First-principles data

(NH4)2Cu(PO3F)2·2H2O (space group C2/m) was studied in HSE06, where its largest unsigned sphere-projected magnetic moment among copper sites equals 0.81 μ_B.
Within r2SCAN, Ag5Cu2 (space group I4/mmm, No. 139) is found to have a V_zz at the Cu nucleus of 0.21 ×10²¹ V/m², a η of the EFG at Cu of 0.00, a size of the Cu NMR quadrupolar coupling C_Q of 1.09 MHz and a frequency of the uppermost Cu NQR line of 0.545 MHz.
AlC4Ti8 (space group I4/m, No. 87) was studied in r2SCAN, where its elastic stiffness C11 equals 209 GPa, its elastic stiffness C12 equals 153 GPa, its elastic stiffness C13 equals 80.2 GPa, its elastic stiffness C33 equals 346 GPa, its elastic stiffness C44 equals 112 GPa and its elastic stiffness C66 equals 102 GPa.
Within r²SCAN+rVV10, CrH2C4PO4 (space group Cmce, No. 64) is found to have an average Bader charge of Cr of 1.13 e, an average Bader charge of H of -0.50 e, an average Bader charge of C of 0.93 e, an average Bader charge of P of 0.94 e and an average Bader charge of O of -1.20 e.
TiTa2Fe8Al (space group P3m1) was studied in r2SCAN, where its smallest iron–iron separation d_min equals 2.37 Å, its minimum iron–aluminum bond distance d_min equals 2.78 Å, its minimum tantalum–iron bond distance d_min equals 2.78 Å and its minimum titanium–iron bond distance d_min equals 2.79 Å.
BrFILa (space group R3m, No. 160) was studied in r²SCAN+rVV10, where its cell volume per atom equals 29.0 A^3/atom.
CoScZn (space group Imma, No. 74) was studied in r2SCAN, where its formation energy per atom equals -0.29 eV/atom.
Within r2SCAN, AuOSc4Sn (space group Cmcm, No. 63) is found to have a plasma frequency ω_p of 1.89 eV, an rms electron group velocity at E_F of 2.04 ×10⁵ m/s, a ρ_0 × λ of 33.5 ×10⁻¹⁶ Ω m², a lowest plasma frequency ω_p of 1.19 eV, a largest intraband plasma frequency of 2.19 eV and a ρλ product along the best axis of 26.3 ×10⁻¹⁶ Ω m².
Within r2SCAN, TaFeRhGa (space group F-43m) is found to have an interband imaginary permittivity ε″ at 0.5 eV of 47, an interband imaginary permittivity ε″ at 0.75 eV of 33, an interband imaginary permittivity ε″ at 1 eV of 27, an interband imaginary permittivity ε″ at 1.25 eV of 20, an interband imaginary permittivity ε″ at 1.5 eV of 18 and an interband imaginary permittivity ε″ at 2 eV of 19.
FeRuTi2 (space group Fm-3m, No. 225) was studied in r2SCAN, where its optical dielectric constant (real part, 633 nm) equals 23 and its dielectric loss factor ε″ at 633 nm wavelength equals 41.
Au2InTe4 (space group I41/amd, No. 141) was studied in r²SCAN+rVV10, where its minimum gold–tellurium bond distance d_min equals 2.70 Å and its minimum indium–tellurium bond distance d_min equals 2.86 Å.
Ag2F6NaY (space group C2/m, No. 12) was studied in r2SCAN, where its hole effective mass along b equals 6.3 m_0, its hole mass 5° off [10−1] equals 13 m_0 and its valence-band hole effective mass at an angle of 24° to the reciprocal axis c* equals 37 m_0.